Al2Y (Fd-3m), (001) top surface, current in that plane and perpendicular to [110], single crystal with fully diffuse surfaces by r2SCAN + a Boltzmann size-effect model (remark: not checked against measurements; its bulk resistivity comes from a calculation that missed its lab check) => thin-film resistivity at 295 K (5 nm thick) 45.3 μΩ cm, thin-film resistivity at 295 K (10 nm thick) 37.2 μΩ cm, thin-film resistivity at 295 K (20 nm thick) 32.6 μΩ cm
tetragonal Co2CaSi2 (I4/mmm, #139), single-crystalline, specularity parameter p = 0, average over crystal orientations by r2SCAN + a Boltzmann size-effect model (remark: not checked against measurements; its bulk resistivity comes from a calculation that missed its lab check) => thin-film resistivity at 295 K (5 nm thick) 27.6 μΩ cm, thin-film resistivity at 295 K (10 nm thick) 20.2 μΩ cm, thin-film resistivity at 295 K (20 nm thick) 16.1 μΩ cm, thin-film resistivity at 295 K (50 nm thick) 13.5 μΩ cm
theta-Ga2Cu, (101)-oriented single crystal, current in the (101) plane at 90° to [010], completely diffuse boundary scattering at the surfaces by r2SCAN + a Boltzmann size-effect model (remark: not checked against measurements; its bulk resistivity comes from a calculation that missed its lab check) => thin-film resistivity at 295 K (5 nm thick) 20.4 μΩ cm, thin-film resistivity at 295 K (10 nm thick) 15.0 μΩ cm, thin-film resistivity at 295 K (20 nm thick) 11.9 μΩ cm
L12 TaRh3 (Pm-3m), averaged over orientations, single crystal with fully diffuse surfaces by r2SCAN + a Boltzmann size-effect model (remark: not checked against measurements; its bulk resistivity comes from a calculation that missed its lab check) => thin-film resistivity at 295 K (5 nm thick) 17.9 μΩ cm, thin-film resistivity at 295 K (10 nm thick) 13.4 μΩ cm, thin-film resistivity at 295 K (20 nm thick) 10.8 μΩ cm, thin-film resistivity at 295 K (50 nm thick) 9.25 μΩ cm